Calculated properties

| Formula | Space group | System | Functional | Remark | Result | experiment |
|---|---|---|---|---|---|---|
| Ag3Ge2Si3P6 | I-43m | temperature: 900, bands: hse06, carriers: holes, doping: 19 | r²SCAN's bands fitted to HSE06's (with spin-orbit coupling) | - | band gap of the bands used, in HSE06 with spin-orbit coupling 0.86 eV | - |
| MgCd | P-6m2 | no spin | r2SCAN | - | formation energy -0.06 eV/atom | MgCd (Pmma): formation enthalpy -16.7 kJ/mol, or -0.0867 eV/atom (298 K) |
| scandium monosulfide | P-6m2 | (20-21) face | r2SCAN | - | surface energy 0.91 J/m2 | - |
| Os2TiAl | Fm-3m | (210) face | r2SCAN | - | surface energy 2.98 J/m2 | - |
| Cr3Si4 | I4/mmm | (112) face, spin polarization neglected | r2SCAN | - | surface energy 2.24 J/m2 | - |
| Sc5MoTcC7 | Amm2 | - | linear response in r²SCAN | - | electron-phonon coupling λ in r2SCAN 0.25 | - |
| Pb15TiO17 | Pmm2 | - | r²SCAN+rVV10 | - | bulk modulus 39 GPa | - |
| ThTe2S | Cmcm | (150) face | r²SCAN+rVV10 | perhaps lowered by a distortion | surface energy 0.25 J/m2 | - |